Relaxed structures from a DFT study of Mg at the Σ9 (114)[1-10] symmetric tilt grain boundary in bcc W

They can include metastable forms and reference structures, such as a clean host or a free molecule. Learned potentials proposed many of the starting structures, and made any amorphous part.

A periodic cell (MgW135), relaxed in r2SCAN with the first 16 atoms held:
136
Lattice="8.9633 0 0 0 9.507 0 0 0 26.0919" pbc="T T T"
W 3.361 2.418 0.053
W 7.843 2.418 0.053
W 1.12 7.172 0.053
W 5.602 7.172 0.053
W 1.12 4.507 0.353
W 5.602 4.507 0.353
W 3.361 9.26 0.353
W 7.843 9.26 0.353
W 1.12 1.887 1.449
W 5.602 1.887 1.449
W 3.361 6.64 1.449
W 7.843 6.64 1.449
W 1.12 1.801 24.786
W 5.602 1.801 24.786
W 3.361 6.554 24.786
W 7.843 6.554 24.786
W 3.361 4.041 2.115
W 7.843 4.041 2.116
W 1.12 8.795 2.117
W 5.601 8.794 2.116
W 3.36 1.348 2.861
W 7.841 1.348 2.862
W 1.119 6.101 2.86
W 5.601 6.101 2.861
W 1.119 3.479 3.603
W 5.601 3.479 3.602
W 3.36 8.233 3.602
W 7.842 8.233 3.603
W 1.119 0.818 4.364
W 5.601 0.818 4.364
W 3.361 5.572 4.362
W 7.841 5.572 4.362
W 3.361 2.942 5.089
W 7.841 2.942 5.09
W 1.12 7.696 5.09
W 5.601 7.697 5.09
W 3.36 0.303 5.84
W 7.844 0.303 5.841
W 1.12 5.057 5.836
W 5.602 5.057 5.839
W 1.12 2.413 6.592
W 5.602 2.414 6.594
W 3.361 7.17 6.592
W 7.843 7.17 6.592
W 3.36 4.525 7.336
W 7.843 4.524 7.336
W 1.12 9.277 7.34
W 5.601 9.28 7.34
W 3.359 1.892 8.073
W 7.844 1.892 8.074
W 1.12 6.647 8.071
W 5.602 6.646 8.069
W 1.121 4.008 8.805
W 5.602 4.013 8.813
W 3.364 8.767 8.815
W 7.841 8.767 8.815
W 1.12 1.345 9.595
W 5.602 1.35 9.591
W 3.363 6.101 9.574
W 7.84 6.101 9.574
W 3.364 3.487 10.332
W 7.84 3.487 10.332
W 5.601 8.223 10.334
W 1.12 8.216 10.35
W 3.392 0.787 11.015
W 7.811 0.787 11.015
W 1.12 5.514 10.998
W 5.602 5.538 11.014
W 1.12 2.961 11.735
W 5.603 2.97 11.737
W 3.363 7.683 11.735
W 7.84 7.685 11.736
Mg 1.122 0.272 13.097
W 3.37 2.364 13.108
W 7.836 2.362 13.109
W 1.12 6.962 13.107
W 5.602 7.081 13.093
W 5.603 0.24 13.373
W 3.372 5.01 13.405
W 7.834 5.008 13.398
W 1.122 2.884 14.516
W 5.604 2.897 14.489
W 3.353 7.634 14.488
W 7.852 7.633 14.489
W 3.387 0.741 15.197
W 7.82 0.74 15.2
W 1.121 5.457 15.196
W 5.603 5.484 15.177
W 3.365 3.416 15.929
W 7.842 3.415 15.929
W 1.121 8.175 15.893
W 5.604 8.156 15.908
W 5.603 1.279 16.642
W 1.122 1.281 16.661
W 3.364 6.037 16.654
W 7.843 6.037 16.654
W 1.121 3.941 17.432
W 5.603 3.941 17.418
W 3.365 8.695 17.421
W 7.842 8.695 17.421
W 1.122 6.573 18.147
W 5.604 6.572 18.148
W 3.359 1.819 18.157
W 7.847 1.819 18.158
W 3.362 4.457 18.9
W 7.844 4.457 18.9
W 1.121 9.206 18.895
W 5.602 9.211 18.891
W 5.603 2.342 19.646
W 3.362 7.097 19.646
W 7.842 7.096 19.646
W 1.121 2.342 19.651
W 3.361 0.232 20.398
W 7.844 0.232 20.398
W 1.121 4.985 20.397
W 5.602 4.987 20.394
W 3.364 2.864 21.134
W 7.841 2.864 21.134
W 1.121 7.614 21.132
W 5.603 7.617 21.131
W 1.121 0.74 21.87
W 5.602 0.739 21.869
W 3.364 5.495 21.871
W 7.842 5.495 21.871
W 1.121 3.402 22.639
W 5.602 3.401 22.635
W 3.361 8.155 22.636
W 7.843 8.155 22.635
W 3.361 1.265 23.402
W 7.841 1.265 23.402
W 1.121 6.02 23.398
W 5.602 6.02 23.398
W 3.361 3.977 24.075
W 7.844 3.976 24.074
W 1.121 8.729 24.072
W 5.603 8.729 24.073

A periodic cell (MgW135), relaxed in r2SCAN with the first 16 atoms held:
136
Lattice="8.9633 0 0 0 9.507 0 0 0 26.0919" pbc="T T T"
W 3.361 2.418 0.053
W 7.843 2.418 0.053
W 1.12 7.172 0.053
W 5.602 7.172 0.053
W 1.12 4.507 0.353
W 5.602 4.507 0.353
W 3.361 9.26 0.353
W 7.843 9.26 0.353
W 1.12 1.887 1.449
W 5.602 1.887 1.449
W 3.361 6.64 1.449
W 7.843 6.64 1.449
W 1.12 1.801 24.786
W 5.602 1.801 24.786
W 3.361 6.554 24.786
W 7.843 6.554 24.786
W 3.36 4.037 2.119
W 7.842 4.036 2.121
W 1.12 8.792 2.118
W 5.6 8.792 2.118
W 3.36 1.344 2.864
W 7.841 1.342 2.864
W 1.118 6.096 2.859
W 5.602 6.096 2.858
W 1.117 3.475 3.601
W 5.603 3.475 3.601
W 3.36 8.227 3.605
W 7.842 8.229 3.603
W 1.12 0.813 4.362
W 5.599 0.813 4.362
W 3.36 5.565 4.361
W 7.842 5.566 4.366
W 3.36 2.929 5.101
W 7.841 2.933 5.096
W 1.119 7.689 5.093
W 5.602 7.689 5.092
W 3.36 0.292 5.843
W 7.842 0.295 5.847
W 1.12 5.049 5.835
W 5.6 5.05 5.835
W 1.125 2.408 6.583
W 5.595 2.408 6.583
W 3.36 7.16 6.589
W 7.842 7.158 6.591
W 3.36 4.513 7.33
W 7.841 4.508 7.34
W 1.119 9.27 7.335
W 5.601 9.27 7.335
W 3.36 1.865 8.111
W 7.841 1.876 8.084
W 1.113 6.629 8.07
W 5.606 6.629 8.07
W 1.118 4.001 8.804
W 5.602 4.001 8.803
W 3.36 8.738 8.823
W 7.841 8.744 8.818
W 1.101 1.345 9.556
W 5.617 1.345 9.558
W 3.36 6.071 9.553
W 7.841 6.099 9.584
W 3.359 3.471 10.348
W 1.133 8.229 10.335
W 5.587 8.228 10.335
W 7.841 3.487 10.359
W 7.841 0.775 11.008
W 1.104 5.506 11.01
W 5.614 5.507 11.01
Mg 3.358 0.678 11.18
W 1.116 2.932 11.716
W 5.603 2.933 11.716
W 3.359 7.485 11.721
W 7.842 7.709 11.74
W 7.842 2.344 13.101
W 3.36 2.454 13.118
W 1.107 7.106 13.089
W 5.614 7.108 13.089
W 7.843 5 13.408
W 1.067 0.271 13.488
W 5.654 0.272 13.492
W 3.36 5.017 13.532
W 1.121 2.886 14.495
W 5.601 2.887 14.494
W 7.843 7.622 14.5
W 3.361 7.663 14.478
W 3.362 0.751 15.148
W 7.844 0.734 15.179
W 1.119 5.493 15.173
W 5.603 5.493 15.172
W 3.362 3.436 15.931
W 7.843 3.425 15.916
W 1.124 8.183 15.913
W 5.601 8.183 15.913
W 1.126 1.298 16.663
W 5.597 1.297 16.664
W 7.844 6.047 16.662
W 3.362 6.053 16.663
W 1.12 3.95 17.421
W 5.603 3.95 17.421
W 3.361 8.708 17.41
W 7.843 8.704 17.42
W 3.361 1.825 18.144
W 7.843 1.825 18.147
W 1.121 6.581 18.144
W 5.603 6.581 18.144
W 3.361 4.468 18.897
W 7.843 4.465 18.897
W 1.122 9.218 18.895
W 5.601 9.218 18.895
W 7.843 7.103 19.65
W 1.12 2.351 19.652
W 5.602 2.351 19.651
W 3.361 7.106 19.651
W 3.361 0.238 20.395
W 7.842 0.238 20.396
W 1.12 4.993 20.397
W 5.602 4.993 20.396
W 3.361 2.868 21.131
W 7.843 2.869 21.131
W 1.121 7.622 21.13
W 5.601 7.622 21.13
W 1.121 0.745 21.87
W 5.603 0.745 21.87
W 3.361 5.499 21.871
W 7.843 5.499 21.87
W 1.121 3.405 22.639
W 5.602 3.405 22.639
W 3.361 8.16 22.637
W 7.843 8.159 22.638
W 3.36 1.27 23.4
W 7.843 1.27 23.4
W 1.12 6.023 23.401
W 5.601 6.023 23.401
W 3.361 3.978 24.073
W 7.843 3.978 24.073
W 1.12 8.73 24.072
W 5.603 8.731 24.072

A periodic cell (MgW135), relaxed in r2SCAN with the first 16 atoms held:
136
Lattice="8.9633 0 0 0 9.507 0 0 0 26.0919" pbc="T T T"
W 3.361 2.418 0.053
W 7.843 2.418 0.053
W 1.12 7.172 0.053
W 5.602 7.172 0.053
W 1.12 4.507 0.353
W 5.602 4.507 0.353
W 3.361 9.26 0.353
W 7.843 9.26 0.353
W 1.12 1.887 1.449
W 5.602 1.887 1.449
W 3.361 6.64 1.449
W 7.843 6.64 1.449
W 1.12 1.801 24.786
W 5.602 1.801 24.786
W 3.361 6.554 24.786
W 7.843 6.554 24.786
W 3.361 4.039 2.119
W 7.842 4.04 2.118
W 1.12 8.796 2.118
W 5.602 8.796 2.117
W 7.842 1.35 2.867
W 3.36 1.35 2.867
W 1.12 6.1 2.858
W 5.601 6.1 2.859
W 1.12 3.479 3.604
W 5.602 3.48 3.604
W 3.361 8.234 3.604
W 7.843 8.234 3.603
W 1.12 0.82 4.364
W 5.601 0.82 4.364
W 3.361 5.572 4.364
W 7.843 5.572 4.365
W 3.361 2.941 5.095
W 7.842 2.942 5.094
W 1.121 7.698 5.093
W 5.602 7.698 5.092
W 3.361 0.304 5.849
W 7.843 0.305 5.847
W 1.121 5.057 5.838
W 5.602 5.057 5.838
W 1.12 2.419 6.594
W 5.603 2.419 6.594
W 3.362 7.17 6.592
W 7.843 7.17 6.59
W 3.361 4.527 7.345
W 7.843 4.526 7.346
W 1.121 9.283 7.336
W 5.601 9.283 7.336
W 3.362 1.892 8.091
W 7.843 1.892 8.089
W 1.122 6.65 8.078
W 5.602 6.65 8.077
W 1.121 4.014 8.819
W 5.603 4.015 8.82
W 3.361 8.768 8.827
W 7.843 8.767 8.821
W 1.123 1.36 9.585
W 5.599 1.36 9.585
W 3.361 6.106 9.577
W 7.843 6.1 9.569
W 3.362 3.504 10.344
W 1.122 8.233 10.32
W 5.601 8.233 10.32
W 7.843 3.494 10.352
W 7.843 0.782 11.049
W 1.119 5.546 11.026
W 5.605 5.547 11.025
W 3.361 0.783 11.059
W 3.362 7.685 11.739
W 7.844 7.662 11.724
W 1.125 2.965 11.755
W 5.6 2.966 11.755
W 1.059 0.291 12.775
W 5.665 0.289 12.779
W 7.844 2.347 13.139
W 3.364 2.394 13.086
W 1.113 7.123 13.101
W 5.611 7.122 13.1
W 3.359 5.006 13.391
W 7.844 5.003 13.402
W 1.142 2.861 14.522
W 5.583 2.862 14.522
W 3.361 7.502 14.491
W 7.842 7.664 14.479
Mg 3.36 0.663 15.085
W 7.842 0.731 15.204
W 1.107 5.458 15.164
W 5.615 5.459 15.164
W 3.362 3.406 15.918
W 7.843 3.419 15.899
W 1.133 8.184 15.895
W 5.59 8.184 15.895
W 7.843 6.042 16.638
W 1.096 1.282 16.692
W 5.626 1.282 16.692
W 3.362 6.021 16.651
W 1.118 3.94 17.421
W 5.605 3.941 17.421
W 3.361 8.675 17.42
W 7.843 8.68 17.415
W 3.362 1.804 18.125
W 7.843 1.814 18.149
W 1.117 6.562 18.142
W 5.607 6.562 18.141
W 7.843 4.449 18.892
W 3.361 4.455 18.899
W 1.12 9.205 18.893
W 5.604 9.205 18.894
W 3.361 7.093 19.641
W 7.843 7.092 19.643
W 1.126 2.344 19.657
W 5.598 2.344 19.657
W 3.361 0.226 20.397
W 7.843 0.228 20.393
W 1.123 4.984 20.392
W 5.6 4.985 20.392
W 3.361 2.858 21.121
W 7.843 2.861 21.126
W 1.12 7.612 21.128
W 5.603 7.612 21.128
W 1.122 0.738 21.869
W 5.601 0.739 21.869
W 3.362 5.491 21.871
W 7.843 5.492 21.865
W 1.118 3.402 22.638
W 5.605 3.402 22.638
W 3.361 8.151 22.632
W 7.843 8.152 22.635
W 3.361 1.265 23.399
W 7.842 1.262 23.402
W 1.119 6.019 23.396
W 5.604 6.019 23.396
W 3.362 3.974 24.07
W 7.843 3.974 24.071
W 1.122 8.727 24.069
W 5.602 8.726 24.069

A periodic cell (MgW135), relaxed in r2SCAN with the first 16 atoms held:
136
Lattice="8.9633 0 0 0 9.507 0 0 0 26.0919" pbc="T T T"
W 3.361 2.418 0.053
W 7.843 2.418 0.053
W 1.12 7.172 0.053
W 5.602 7.172 0.053
W 1.12 4.507 0.353
W 5.602 4.507 0.353
W 3.361 9.26 0.353
W 7.843 9.26 0.353
W 1.12 1.887 1.449
W 5.602 1.887 1.449
W 3.361 6.64 1.449
W 7.843 6.64 1.449
W 1.12 1.801 24.786
W 5.602 1.801 24.786
W 3.361 6.554 24.786
W 7.843 6.554 24.786
W 3.361 4.043 2.118
W 7.842 4.044 2.116
W 1.121 8.799 2.113
W 5.599 8.798 2.113
W 7.841 1.349 2.864
W 3.36 1.353 2.863
W 1.121 6.105 2.863
W 5.6 6.106 2.862
W 1.119 3.486 3.602
W 5.602 3.487 3.603
W 3.36 8.239 3.605
W 7.842 8.238 3.599
W 1.12 0.827 4.369
W 5.601 0.826 4.369
W 3.36 5.581 4.369
W 7.842 5.578 4.372
W 3.36 2.951 5.095
W 7.842 2.953 5.085
W 1.118 7.707 5.09
W 5.603 7.707 5.09
W 3.361 0.311 5.843
W 7.842 0.317 5.848
W 1.118 5.068 5.838
W 5.604 5.068 5.837
W 1.123 2.425 6.59
W 5.598 2.426 6.59
W 3.361 7.177 6.593
W 7.842 7.185 6.585
W 3.361 4.537 7.339
W 1.125 9.284 7.346
W 5.597 9.285 7.347
W 7.842 4.521 7.366
W 3.361 1.897 8.082
W 7.842 1.888 8.055
W 1.124 6.659 8.07
W 5.598 6.659 8.07
W 1.143 4.032 8.809
W 5.578 4.033 8.81
W 3.361 8.785 8.822
W 7.843 8.771 8.818
W 1.1 1.379 9.59
W 5.622 1.38 9.589
W 3.36 6.123 9.583
W 7.842 6.166 9.557
W 3.361 3.492 10.351
Mg 7.843 3.552 10.424
W 1.129 8.259 10.361
W 5.593 8.258 10.362
W 3.361 0.78 11.015
W 7.841 0.769 11.02
W 1.116 5.523 11.005
W 5.605 5.524 11.004
W 3.361 7.698 11.737
W 7.843 7.704 11.738
W 1.169 2.938 11.771
W 5.554 2.938 11.772
W 3.362 2.316 13.102
W 7.843 2.331 13.086
W 1.121 7.084 13.09
W 5.602 7.083 13.092
W 1.132 0.228 13.421
W 5.595 0.226 13.416
W 3.361 5.002 13.444
W 7.845 4.995 13.42
W 1.116 2.854 14.504
W 5.608 2.854 14.504
W 3.363 7.602 14.494
W 7.844 7.613 14.492
W 3.363 0.698 15.173
W 7.844 0.705 15.159
W 1.12 5.457 15.159
W 5.606 5.456 15.161
W 3.363 3.394 15.908
W 7.845 3.395 15.911
W 1.121 8.148 15.912
W 5.605 8.148 15.913
W 1.121 1.264 16.656
W 5.605 1.265 16.655
W 3.363 6.017 16.655
W 7.844 6.019 16.654
W 1.121 3.926 17.417
W 5.603 3.926 17.416
W 3.362 8.675 17.415
W 7.844 8.677 17.415
W 3.363 1.801 18.142
W 7.844 1.801 18.14
W 1.121 6.554 18.14
W 5.603 6.554 18.14
W 3.362 4.442 18.891
W 7.844 4.441 18.89
W 1.121 9.195 18.891
W 5.603 9.194 18.891
W 1.121 2.329 19.646
W 5.602 2.329 19.646
W 3.361 7.082 19.646
W 7.843 7.083 19.645
W 3.361 0.22 20.392
W 7.843 0.22 20.393
W 1.121 4.974 20.393
W 5.602 4.973 20.393
W 3.361 2.852 21.128
W 7.843 2.851 21.128
W 1.121 7.605 21.127
W 5.602 7.605 21.127
W 1.121 0.731 21.868
W 5.603 0.731 21.867
W 3.361 5.485 21.868
W 7.843 5.485 21.867
W 1.12 3.394 22.634
W 5.602 3.394 22.634
W 3.361 8.147 22.634
W 7.843 8.148 22.635
W 3.361 1.261 23.4
W 7.842 1.261 23.399
W 1.12 6.014 23.399
W 5.602 6.013 23.4
W 3.361 3.972 24.07
W 7.843 3.973 24.07
W 1.121 8.726 24.069
W 5.602 8.725 24.069

A periodic cell (MgW135), relaxed in r2SCAN with the first 16 atoms held:
136
Lattice="8.9633 0 0 0 9.507 0 0 0 26.0919" pbc="T T T"
W 3.361 2.418 0.053
W 7.843 2.418 0.053
W 1.12 7.172 0.053
W 5.602 7.172 0.053
W 1.12 4.507 0.353
W 5.602 4.507 0.353
W 3.361 9.26 0.353
W 7.843 9.26 0.353
W 1.12 1.887 1.449
W 5.602 1.887 1.449
W 3.361 6.64 1.449
W 7.843 6.64 1.449
W 1.12 1.801 24.786
W 5.602 1.801 24.786
W 3.361 6.554 24.786
W 7.843 6.554 24.786
W 3.361 4.043 2.118
W 7.842 4.043 2.119
W 1.12 8.795 2.119
W 5.601 8.795 2.119
W 3.36 1.35 2.863
W 7.842 1.349 2.863
W 1.119 6.104 2.865
W 5.602 6.104 2.864
W 1.119 3.483 3.605
W 5.601 3.483 3.606
W 3.36 8.235 3.606
W 7.842 8.235 3.606
W 1.119 0.822 4.368
W 5.602 0.822 4.368
W 3.36 5.576 4.369
W 7.842 5.575 4.369
W 3.36 2.948 5.095
W 7.842 2.947 5.096
W 1.119 7.7 5.096
W 5.602 7.7 5.096
W 3.361 0.308 5.845
W 7.842 0.309 5.844
W 1.12 5.061 5.846
W 5.602 5.062 5.846
W 1.12 2.421 6.598
W 5.602 2.421 6.598
W 3.361 7.174 6.599
W 7.843 7.174 6.601
W 3.361 4.531 7.347
W 1.119 9.284 7.347
W 5.602 9.284 7.347
W 7.842 4.531 7.35
W 3.361 1.899 8.08
W 7.842 1.9 8.083
W 1.119 6.653 8.084
W 5.602 6.653 8.084
W 1.12 4.022 8.823
W 5.602 4.022 8.822
W 3.361 8.774 8.821
W 7.843 8.775 8.824
W 1.121 1.359 9.587
W 5.601 1.359 9.587
W 3.361 6.112 9.589
W 7.842 6.113 9.598
W 3.361 3.496 10.354
W 7.843 3.489 10.357
W 1.121 8.247 10.353
W 5.601 8.246 10.353
W 3.36 0.779 11.021
W 7.843 0.792 11.024
W 1.113 5.537 11.031
W 5.608 5.537 11.031
W 1.117 2.953 11.733
W 5.605 2.953 11.732
W 3.361 7.707 11.739
W 7.843 7.729 11.751
W 7.842 2.327 13.119
W 3.362 2.352 13.086
W 1.114 7.089 13.103
W 5.61 7.089 13.104
W 7.847 5 13.252
W 1.144 0.247 13.419
W 5.58 0.246 13.417
W 3.364 5.016 13.415
W 1.15 2.844 14.464
W 5.575 2.845 14.465
W 3.362 7.609 14.494
W 7.844 7.62 14.5
W 3.362 0.709 15.16
W 7.845 0.68 15.156
W 1.099 5.444 15.162
W 5.626 5.444 15.163
W 3.363 3.396 15.907
Mg 7.844 3.435 15.857
W 1.13 8.155 15.904
W 5.596 8.155 15.904
W 1.103 1.284 16.645
W 5.622 1.284 16.645
W 3.362 6.025 16.641
W 7.844 6.065 16.677
W 1.151 3.933 17.424
W 5.573 3.933 17.425
W 3.362 8.688 17.407
W 7.844 8.673 17.416
W 3.363 1.796 18.141
W 1.127 6.56 18.143
W 5.598 6.561 18.144
W 7.844 1.784 18.168
W 3.362 4.448 18.889
W 7.844 4.432 18.859
W 1.127 9.192 18.889
W 5.598 9.191 18.888
W 1.125 2.334 19.648
W 5.598 2.334 19.647
W 3.362 7.083 19.642
W 7.844 7.091 19.655
W 3.361 0.223 20.39
W 7.843 0.226 20.382
W 1.118 4.978 20.396
W 5.605 4.978 20.396
W 3.362 2.855 21.126
W 7.843 2.857 21.136
W 1.119 7.612 21.128
W 5.604 7.611 21.128
W 1.122 0.734 21.865
W 5.603 0.733 21.864
W 3.361 5.49 21.862
W 7.843 5.485 21.86
W 1.12 3.398 22.634
W 5.603 3.397 22.634
W 3.362 8.15 22.631
W 7.843 8.15 22.64
W 3.361 1.263 23.398
W 7.843 1.261 23.392
W 1.122 6.016 23.4
W 5.6 6.016 23.4
W 3.362 3.973 24.069
W 7.844 3.973 24.07
W 1.123 8.727 24.073
W 5.601 8.727 24.073

A periodic cell (MgW135), relaxed in r2SCAN with the first 16 atoms held:
136
Lattice="8.9633 0 0 0 9.507 0 0 0 26.0919" pbc="T T T"
W 3.361 2.418 0.053
W 7.843 2.418 0.053
W 1.12 7.172 0.053
W 5.602 7.172 0.053
W 1.12 4.507 0.353
W 5.602 4.507 0.353
W 3.361 9.26 0.353
W 7.843 9.26 0.353
W 1.12 1.887 1.449
W 5.602 1.887 1.449
W 3.361 6.64 1.449
W 7.843 6.64 1.449
W 1.12 1.801 24.786
W 5.602 1.801 24.786
W 3.361 6.554 24.786
W 7.843 6.554 24.786
W 3.36 4.04 2.118
W 7.843 4.041 2.118
W 1.12 8.794 2.118
W 5.602 8.795 2.118
W 3.359 1.347 2.863
W 7.843 1.348 2.863
W 1.119 6.101 2.863
W 5.601 6.1 2.863
W 1.12 3.478 3.606
W 5.601 3.478 3.605
W 3.36 8.232 3.605
W 7.842 8.232 3.605
W 1.12 0.818 4.367
W 5.601 0.818 4.367
W 3.36 5.572 4.367
W 7.842 5.571 4.367
W 3.36 2.942 5.094
W 7.842 2.941 5.094
W 1.12 7.696 5.096
W 5.601 7.696 5.094
W 3.361 0.303 5.844
W 7.843 0.303 5.844
W 1.12 5.055 5.845
W 5.602 5.056 5.842
W 1.12 2.413 6.601
W 5.602 2.415 6.596
W 3.361 7.166 6.596
W 7.843 7.166 6.597
W 3.359 4.523 7.345
W 7.844 4.523 7.345
W 1.12 9.276 7.344
W 5.601 9.276 7.342
W 3.359 1.89 8.079
W 7.843 1.891 8.079
W 1.12 6.642 8.082
W 5.602 6.644 8.081
W 1.12 4.011 8.828
W 5.601 4.011 8.819
W 3.36 8.764 8.82
W 7.844 8.765 8.82
W 1.12 1.348 9.602
W 5.601 1.349 9.576
W 3.362 6.101 9.587
W 7.84 6.101 9.587
W 7.845 3.482 10.349
W 1.12 8.231 10.346
W 3.358 3.483 10.35
W 5.601 8.241 10.353
W 3.367 0.772 11.023
W 7.836 0.773 11.021
W 1.12 5.526 11.03
W 5.601 5.529 11.022
W 5.602 2.941 11.727
W 3.356 7.694 11.735
W 7.847 7.695 11.736
W 1.12 2.943 11.753
W 3.386 2.307 13.088
W 7.818 2.308 13.088
W 1.12 7.085 13.098
W 5.602 7.112 13.09
W 1.123 0.242 13.28
W 5.602 0.268 13.407
W 3.354 4.995 13.458
W 7.852 4.994 13.457
Mg 1.121 2.869 14.498
W 5.602 2.877 14.495
W 3.373 7.637 14.49
W 7.832 7.637 14.49
W 3.331 0.738 15.174
W 7.874 0.738 15.173
W 1.121 5.529 15.19
W 5.602 5.49 15.153
W 3.398 3.421 15.911
W 7.808 3.422 15.911
W 1.121 8.155 15.903
W 5.603 8.182 15.908
W 1.121 1.259 16.699
W 5.603 1.276 16.651
W 3.369 6.044 16.657
W 7.836 6.044 16.658
W 1.121 3.926 17.359
W 5.602 3.942 17.417
W 3.369 8.688 17.416
W 7.836 8.688 17.416
W 3.365 1.821 18.146
W 7.841 1.821 18.146
W 5.603 6.569 18.14
W 1.121 6.574 18.151
W 3.358 4.459 18.897
W 7.846 4.459 18.897
W 1.121 9.209 18.887
W 5.603 9.21 18.891
W 5.602 2.344 19.642
W 3.359 7.099 19.649
W 7.845 7.099 19.649
W 1.12 2.346 19.655
W 3.362 0.232 20.391
W 7.841 0.231 20.391
W 1.121 4.98 20.378
W 5.602 4.987 20.388
W 3.362 2.865 21.128
W 7.843 2.865 21.129
W 1.12 7.615 21.134
W 5.602 7.615 21.127
W 1.121 0.74 21.862
W 5.603 0.742 21.868
W 3.362 5.493 21.869
W 7.842 5.493 21.869
W 1.12 3.402 22.638
W 5.602 3.401 22.632
W 3.362 8.156 22.639
W 7.842 8.156 22.638
W 3.36 1.266 23.398
W 7.842 1.266 23.398
W 1.12 6.02 23.391
W 5.602 6.018 23.395
W 3.364 3.975 24.071
W 7.842 3.975 24.072
W 1.12 8.73 24.073
W 5.602 8.729 24.071

A periodic cell (MgW135), relaxed in r2SCAN with the first 16 atoms held:
136
Lattice="8.9633 0 0 0 9.507 0 0 0 26.0919" pbc="T T T"
W 3.361 2.418 0.053
W 7.843 2.418 0.053
W 1.12 7.172 0.053
W 5.602 7.172 0.053
W 1.12 4.507 0.353
W 5.602 4.507 0.353
W 3.361 9.26 0.353
W 7.843 9.26 0.353
W 1.12 1.887 1.449
W 5.602 1.887 1.449
W 3.361 6.64 1.449
W 7.843 6.64 1.449
W 1.12 1.801 24.786
W 5.602 1.801 24.786
W 3.361 6.554 24.786
W 7.843 6.554 24.786
W 3.361 4.043 2.119
W 7.843 4.043 2.119
W 1.12 8.794 2.12
W 5.601 8.794 2.119
W 3.36 1.348 2.865
W 7.842 1.348 2.864
W 1.121 6.103 2.867
W 5.6 6.103 2.867
W 1.119 3.481 3.607
W 5.601 3.481 3.607
W 3.36 8.234 3.607
W 7.842 8.233 3.607
W 1.12 0.82 4.37
W 5.6 0.819 4.37
W 3.36 5.574 4.372
W 7.842 5.574 4.37
W 3.36 2.947 5.096
W 7.842 2.943 5.095
W 1.12 7.697 5.098
W 5.601 7.697 5.097
W 3.361 0.305 5.848
W 7.842 0.306 5.845
W 1.119 5.058 5.851
W 5.603 5.058 5.851
W 1.121 2.419 6.6
W 5.6 2.419 6.601
W 3.361 7.169 6.602
W 7.843 7.171 6.601
W 7.842 4.527 7.346
W 3.36 4.526 7.356
W 1.119 9.282 7.351
W 5.602 9.283 7.351
W 3.36 1.9 8.076
W 7.842 1.899 8.085
W 1.121 6.647 8.089
W 5.599 6.648 8.089
W 1.124 4.02 8.831
W 5.597 4.019 8.831
W 3.361 8.772 8.825
W 7.843 8.767 8.814
W 1.117 1.351 9.591
W 5.604 1.352 9.591
W 3.36 6.107 9.608
W 7.842 6.108 9.594
W 7.842 3.498 10.345
W 3.361 3.473 10.375
W 1.114 8.239 10.364
W 5.607 8.238 10.365
W 3.359 0.777 10.978
W 7.842 0.774 11.009
W 1.124 5.533 11.053
W 5.597 5.533 11.052
W 1.089 2.941 11.748
W 5.632 2.942 11.746
W 7.842 7.714 11.733
W 3.361 7.734 11.751
W 7.842 2.341 13.096
Mg 3.361 2.361 13.091
W 1.116 7.114 13.103
W 5.606 7.114 13.102
W 3.361 5.118 13.321
W 7.843 5.026 13.395
W 1.17 0.304 13.479
W 5.554 0.303 13.48
W 1.105 2.86 14.48
W 5.619 2.859 14.481
W 3.362 7.632 14.497
W 7.844 7.643 14.486
W 1.119 5.476 15.144
W 5.605 5.476 15.144
W 3.361 0.716 15.159
W 7.844 0.723 15.17
W 3.363 3.406 15.855
W 7.844 3.415 15.907
W 1.116 8.163 15.902
W 5.609 8.164 15.902
W 3.362 6.037 16.644
W 7.844 6.032 16.637
W 1.121 1.285 16.656
W 5.604 1.284 16.656
W 1.125 3.942 17.404
W 5.599 3.941 17.404
W 3.361 8.689 17.412
W 7.843 8.689 17.417
W 3.362 1.819 18.135
W 7.844 1.817 18.135
W 1.123 6.566 18.136
W 5.6 6.566 18.136
W 3.361 4.452 18.872
W 7.843 4.454 18.884
W 1.121 9.209 18.885
W 5.602 9.21 18.885
W 1.121 2.345 19.643
W 5.601 2.345 19.643
W 3.361 7.092 19.643
W 7.842 7.094 19.639
W 3.361 0.23 20.387
W 7.843 0.232 20.388
W 1.118 4.984 20.387
W 5.604 4.983 20.386
W 3.361 2.863 21.124
W 7.843 2.859 21.123
W 1.119 7.614 21.124
W 5.603 7.615 21.125
W 1.121 0.739 21.863
W 5.602 0.738 21.864
W 3.362 5.493 21.861
W 7.843 5.492 21.862
W 1.119 3.401 22.634
W 5.603 3.4 22.634
W 3.361 8.154 22.631
W 7.843 8.153 22.632
W 3.361 1.265 23.395
W 7.842 1.265 23.397
W 1.121 6.02 23.395
W 5.6 6.02 23.396
W 3.361 3.975 24.07
W 7.843 3.975 24.067
W 1.122 8.728 24.069
W 5.602 8.728 24.069
